First-principles data

Task: estimate the DFT (LDA) result for CrSnO₂ (R3̄m, rhombohedral).
Answer: density of states within about 0.4 eV of the Fermi energy 0.201 states/eV per atom, degree of spin polarisation around EF 36.38 % and largest atomic spin magnetic moment 2.827 μB

Q: What does r²SCAN+D3(BJ) give for an I-on-S substitution (site 3 of 5) in Hf₃S₅Te (P3m1, trigonal) (1 in 20)?
A: The density of states within about 0.4 eV of the Fermi energy is 0.255 states/eV per atom.

Q: What does DFT-PBEsol give for the (110) surface of SrCaAg2 (P4/mmm) (8.0 Å film) (remark: doubtful)?
A: The density of states within about 0.2 eV of the Fermi energy is 0.805 states/eV per atom.

Task: estimate the GAM result for a two-dimensional (2D) nanosheet of AgNCO (P2₁/m, monoclinic) (2 layers).
Answer: EA 4.46 eV